CrRu3 (P63/mmc) by r2SCAN meta-GGA -> modulus of rigidity 147 GPa, E-modulus 366 GPa
ScTe2 (Pnma, No. 62) by r2SCAN+rVV10 -> modulus of rigidity 16 GPa, E-modulus 42 GPa
Al4Gd5Mg (P4/mmm, No. 123) by r2SCAN meta-GGA -> modulus of rigidity 28 GPa, E-modulus 73 GPa
N2SiY3 (P63/mmc, No. 194) by DFT-LDA -> modulus of rigidity 88 GPa, E-modulus 216 GPa